- CsTmSnCl6 (P312): r2SCAN+rVV10 Tm–Cl nearest-neighbor distance 2.60 Å, Sn–Cl nearest-neighbor distance 2.83 Å, Cs–Cl nearest-neighbor distance 3.43 Å
- TaNbSe$_{3}$ (P2$_{1}$/m): DFT (r2SCAN) Ta–Se nearest-neighbor distance 2.51 Å, Nb–Se nearest-neighbor distance 2.56 Å
- Cs4Au2Cl (Fdd2): DFT (r2SCAN) Cs–Cl nearest-neighbor distance 3.49 Å, Cs–Au nearest-neighbor distance 3.59 Å
- Sr4CmTi5O15 (C2/m): r2SCAN+U Ti–O nearest-neighbor distance 1.94 Å, d$_{NN}$(Cm–O) 2.68 Å, Sr–O nearest-neighbor distance 2.73 Å
- BaIrF$_{6}$ (barium hexafluoroiridate(IV)) (R$\bar{3}$): DFT (r2SCAN) Ir–F nearest-neighbor distance 1.94 Å, Ba–F nearest-neighbor distance 2.66 Å
- Ba$_{2}$Si$_{2}$O$_{5}$(OH)$_{2}$·H$_{2}$O (Fdd2): DFT (r2SCAN) H–O nearest-neighbor distance 0.99 Å, Si–O nearest-neighbor distance 1.60 Å, Ba–O nearest-neighbor distance 2.62 Å
- Fr$_{3}$OsH$_{7}$ (Fmm2): DFT (r2SCAN) Os–H nearest-neighbor distance 1.67 Å, Fr–H nearest-neighbor distance 2.96 Å
- PtF$_{4}$ (platinum(IV) fluoride) (P2$_{1}$2$_{1}$2$_{1}$): DFT (r2SCAN) Pt–F nearest-neighbor distance 1.87 Å
- Pd$_{2}$Cu$_{3}$Zn (C2/m): DFT (r2SCAN) shortest Cu–Cu distance 2.48 Å, Pd–Zn nearest-neighbor distance 2.56 Å, Pd–Cu nearest-neighbor distance 2.58 Å
- Ba$_{2}$GeN (Pnma): r2SCAN+rVV10 Ge–N nearest-neighbor distance 1.88 Å, Ba–N nearest-neighbor distance 2.68 Å
- YbH$_{2}$P$_{2}$O$_{7}$ (C2/c): DFT (r2SCAN) H–O nearest-neighbor distance 1.01 Å, P–O nearest-neighbor distance 1.48 Å, Yb–O nearest-neighbor distance 2.28 Å
- Ti2CoIr (P4/mmm): DFT (r2SCAN) Ti–Co nearest-neighbor distance 2.65 Å, Ti–Ir nearest-neighbor distance 2.65 Å
- Co$_{3}$Al (Pmmn): DFT (r2SCAN) shortest Co–Co distance 2.42 Å, Co–Al nearest-neighbor distance 2.46 Å
- La$_{2}$PdSn$_{6}$ (Amm2): DFT (r2SCAN) Pd–Sn nearest-neighbor distance 2.60 Å, shortest Sn–Sn distance 2.86 Å, La–Sn nearest-neighbor distance 3.33 Å
- C13H13Cl2CuN3OS (P-1): r2SCAN+rVV10 N–H nearest-neighbor distance 1.02 Å, H–C nearest-neighbor distance 1.08 Å, C–O nearest-neighbor distance 1.25 Å, N–C nearest-neighbor distance 1.34 Å, shortest C–C distance 1.38 Å, C–S nearest-neighbor distance 1.77 Å
- Ca$_{2}$PdRuO$_{6}$ (C2/m): DFT (r2SCAN) Ru–O nearest-neighbor distance 1.95 Å, Pd–O nearest-neighbor distance 2.06 Å, Ca–O nearest-neighbor distance 2.27 Å